DFT results

Calculations on the (10-10) surface of SrCu3 [P63/mmc] (10.8 Å thin film) with HISS yield a work function φ of 3.35 eV.